Calculated properties

Crystal  Symmetry  Functional  Remark  E_f [eV atom⁻¹]
C3 N1 Ti2 V2  R-3m  SevenNet-l3i5 (machine-learned potential)  -  -0.92
Ti2CAs  R-3m  PET-OMAD-S (machine-learned potential)  doubtful: it relaxed to a cell whose proportions differ from the given one's by over 8%  -0.91